| crystal | space group | method | computed band gap [eV] |
|---|---|---|---|
| hexagonal LiCaSb | P6_3mc, no. 186 | HSE06 hybrid DFT | 0.94 |
| SnSO4 | Pnma | HSE06 hybrid DFT | 5.37 |